amorphous InGaZnO4 of low density (5.53 g/cm³), H atom (neighbours In at 1.94 Å (which has 4 O), In at 1.97 Å (5 O), In at 2.18 Å (4 O); nearest O at 2.46 and 2.47 Å) at an O vacancy holding one H (charge -1; as H on metal; the missing O was bonded to 3 In and 1 Zn; nearest metals In at 1.7 Å, Zn at 2.0 Å, In at 2.5 Å, In at 2.7 Å and In at 2.8 Å) | LAK on r²SCAN geometries (remark: such values missed their lab check, which had only other elements; a learned potential made the glass; it may ionize in a larger cell; metals trap two of the electrons, and in HSE06 such forms are almost never as stable as charge +1; the sign means little, as η is near 1) | ²H NMR quadrupolar coupling parameter C_Q 0.024 MHz | electric field gradient asymmetry parameter 0.92
α-cristobalite SiO2(101) with 4.9 Q³ silanols/nm², surface O atom (bonded to H and Si, and to Hf of the adsorbate; donating an H bond to O; 0.1 Å below the adsorbate-free surface's top heavy atom) beside intact adsorbed HfBr4, θ = 0.61 nm⁻² | r²SCAN on r²SCAN+rVV10 geometries | net Bader charge of the oxygen atom in the ground state -1.49 e | Bader charge on O in the core-hole state, including the charge of the hole -0.92 e
fcc Rh(111) capped by fcc Ir(111), the lowest in energy of 3 small samples, listed from the bottom up, strained by up to 0.6%, close-packed rows parallel, with about 50% of the atoms exchanged at random between the two interfacial planes | PBEsol+SOC + Landauer transport (remark: the same calculation in r2SCAN missed its lab check on sharp joins of pure metals; the mixing is imposed, and needn't be stable) | ASR (area-specific resistance) 0.0901 fΩ m² | average electron reflection coefficient, incident from the bottom Rh 21.2 % | R̄ (incident from top Ir) 8.95 % | Landauer conductance per unit area 1.673 ×10¹⁵ S/m²
Ga + Ir system (two neutral atoms in free space), pair energy minus the sum of the isolated-atom energies, lowest state found | scalar-relativistic ωB97M-V (remark: not checked against measurements) | interatomic potential energy U(r) at r = 0.35 Å 8264.0 eV | interatomic potential energy U(r) at r = 0.4 Å 5623.3 eV | interatomic potential energy U(r) at r = 0.45 Å 3959.5 eV | interatomic potential energy U(r) at r = 0.5 Å 2844.6 eV | interatomic potential energy U(r) at r = 0.6 Å 1489.7 eV | interatomic potential energy U(r) at r = 0.7 Å 815.5 eV
gas-phase dissociative electron attachment e⁻ + BCl2(OPh) → BCl(OPh)⁻ + Cl | ωB97M-V//ωB97X-D3(BJ) (remark: not checked against measurements) | 0 K thermochemical threshold energy 3.98 eV
a 5-atom Cu cluster on bare rutile TiO2(110), lowest flat-lying form | r²SCAN+rVV10 (remark: depends on the slab's thickness) | minimum Cu-Cu interatomic distance in the cluster 2.32 angstrom | minimum distance to surface O atoms 2.01 angstrom | net Bader charge of the cluster 1.17 e | Hirshfeld net spin population N↑ − N↓ of the cluster 0.0 Bohr magnetons | cluster/support interaction energy with the isolated cluster kept at its adsorbed geometry (positive for attraction) 6.00 eV
sinoite (disilicon dinitride oxide), As replacing N | DD-RSH-CAM (remark: a charge may not be stable; the carriers may be the host's own; the host's gap may be too wide) | (4+/3+) charge transition level above the VBM 0.19 eV | (4+/3+) charge transition level below the CBM 7.92 eV
diamond cubic Si [Fd-3m], interstitial Fe, in its lowest form at each charge | DD-r²SCAN | (+/0) charge transition level above the VBM 0.49 eV | pressure dependence of the (+1/0) level above E_V, d(E_T − E_V)/dP -25 meV/GPa | d[E_C − ε(+1/0)]/dP 8 meV/GPa; vs observed: Si (Fd-3m): defect level above the valence band 0.4 eV (single crystal, for Fe, interstitial, donor)
O vacancy near the amorphous Al2O3/β-Ga2O3(-201) interface, 6.0 Å into the β-Ga2O3 from interface 1, total charge 0, reaction: the O vacancy + H2 → 2 H on its cations | r²SCAN + harmonic transition-state theory (remark: one path at one site in one model; only H's modes are counted, with one too many at the saddle; no tunnelling; not checked against measurements) | factor by which the reverse reaction is faster with hydrogen than with deuterium at 125 °C 0.8 | factor by which the reverse reaction is faster with hydrogen than with deuterium at 400 °C 0.8
removal of one neutral hydrogen atom from gaseous CF3CH2⁻ to leave CF3CH⁻, parent molecule: 2,2,2-trifluoroethyl radical | ωB97M-V//ωB97X-D3(BJ) (remark: not checked against measurements) | dissociation energy (T = 0 K) 4.25 eV
SiHCH2CHCH2* on Co/Si-terminated CoSi(100) | rev-vdW-DF2 | Si–H bond length in the adsorbate 1.74 angstrom
cubic diamond (carbon), substitutional Si impurity, charge state q = 0 | r2SCAN | direction-independent on-site spring constant k of silicon 52.1 eV/Å²